RPBE ΔSCF on r2SCAN+rVV10 geometries gives a surface Ru atom (bonded to 9 Ru, and to Cl of the adsorbate; level with the adsorbate-free surface's top heavy atom; one of 6 alike) beside intact adsorbed TiCl4 on clean Ru(0001) surface (coverage 0.99 per nm²) (remark: its lab check passed, but had no case like this) a BE(Ru 3d5/2) relative to the Fermi edge with single-line experimental calibration of 279.69 eV and a ruthenium 3d5/2 core-electron binding energy shift (ΔCEBE) from the same level in the substrate of -0.31 eV.